Simulation summary

[DD-PBE0 on HSE06 geometries] rutile GeO2 [P42/mnm], N on O's site, charge +2, spin 1/2, about C1 symmetry, nucleus: Ge with 6 O at 1.81 to 1.98 Å, 2.72 Å from the atom with the most spin (remark: this charge is never the stable one; the isotropic part lacks core polarization): isotropic ⁷³Ge hyperfine coupling a = -11.8 MHz, axial ⁷³Ge hyperfine coupling b (A∥ = a + 2b) = -1.02 MHz
[r2SCAN on HSE06 geometries] diamond-cubic Ge [Fd-3m], B on Ge's site next to a vacancy of Ge, at the measured lattice, charge 0, spin 1/2, about Cs symmetry, nucleus: Ge with 4 Ge at 2.45 to 2.46 Å, 6.26 Å from the atom with the most spin, mean of 2 alike (remark: sensitive to the k-mesh; rough, as it's sensitive to the k-mesh; the isotropic part lacks core polarization): isotropic ⁷³Ge hyperfine coupling a = -8.27 MHz, axial ⁷³Ge hyperfine coupling b (A∥ = a + 2b) = -1.04 MHz
[PBEsol on HSE06 geometries] beta-Si3N4 [P63/m], Ge on N's site, charge +2, spin 1/2, on the N site with 3 Si at a mean 1.73 Å, about C1 symmetry, nucleus: Ge with 1 N at 2.07 Å and 3 Si at 2.23 to 2.35 Å, part of the defect and with the most spin (remark: this charge is never the stable one; the isotropic part lacks core polarization): isotropic ⁷³Ge hyperfine coupling a = 10.7 MHz, axial ⁷³Ge hyperfine coupling b (A∥ = a + 2b) = -24.3 MHz
[DD-PBE0 on HSE06 geometries] zincblende Si₀.₅Ge₀.₅, Fe interstitial defect (Feᵢ), an ordered alloy, charge +1, spin 3/2, about C3v symmetry, nucleus: Ge with 4 Si at 2.40 to 2.47 Å and 1 Fe at 2.78 Å, 2.78 Å from the atom with the most spin, mean of 3 alike (remark: the isotropic part lacks core polarization): isotropic ⁷³Ge hyperfine coupling a = -3.28 MHz, axial ⁷³Ge hyperfine coupling b (A∥ = a + 2b) = -0.61 MHz